Calculations on FeRh2In3 (P4/mmm) with PET-OMat-S (machine-learned potential) (remark: not the ground state) yield an elastic constant C44 of 61.71 GPa and a Poisson's ratio (Hill average) of 0.353. With DFT-PBEsol, we obtain for anti-ReO3 Cu₃N (shear strain of +1.8% between the [001] and [110] directions) (remark: doubtful: the gap is so narrow that the bands may be crossed or inverted) a calculated band gap of 0.03 eV. Measurements on unstrained Cu3N (anti-ReO3, Pm-3m) find an optical gap of 1.92 eV (UV-vis absorption).